DFT results

Within the RPA on the bulk modulus (on r2SCAN's orbitals), ordered Ta₀.₂₅Nb₀.₇₅N in P6₃/mmc, No. 194 is found to have a RPA bulk modulus of 338 GPa.
Within the RPA on the bulk modulus (on r2SCAN's orbitals), Mo2O3 in R-3c is found to have a RPA bulk modulus of 274 GPa.
YPt₄In in Cmmm, No. 65 was studied in the RPA on the bulk modulus (on r2SCAN's orbitals), where its RPA bulk modulus equals 177 GPa.
CF-type CaAl₂O₄ was studied in the RPA on the bulk modulus (on r2SCAN's orbitals), where its RPA bulk modulus equals 205 GPa.
BiPtRhIrO₆ in P2/m, No. 10 was studied in the RPA on the bulk modulus (on r2SCAN's orbitals), where its RPA bulk modulus equals 214 GPa.
rock-salt TaC was studied in the RPA on the bulk modulus (on r2SCAN's orbitals), where its RPA bulk modulus equals 342 GPa. Measurements on it find a bulk modulus of 330 GPa (298 K, isothermal).
Within the RPA on the bulk modulus (on r2SCAN's orbitals), Zr₆RuO in P1̄, No. 2 is found to have a RPA bulk modulus of 131 GPa.
RuCuZn₂ in Cmcm, No. 63 was studied in the RPA on the bulk modulus (on r2SCAN's orbitals), where its RPA bulk modulus equals 152 GPa.
Ga₅P₃Se₂S in Pmm2, No. 25 was studied in the RPA on the bulk modulus (on r2SCAN's orbitals), where its RPA bulk modulus equals 64 GPa.
V₂P in Pnma, No. 62 was studied in the RPA on the bulk modulus (on r2SCAN's orbitals), where its RPA bulk modulus equals 203 GPa.
Within the RPA on the bulk modulus (on r2SCAN's orbitals), MgZn₂GaN₃ in R3m, No. 160 is found to have a RPA bulk modulus of 156 GPa.
Within the RPA on the bulk modulus (on r2SCAN's orbitals), LaPdCu₂ in Pmma, No. 51 is found to have a RPA bulk modulus of 100 GPa.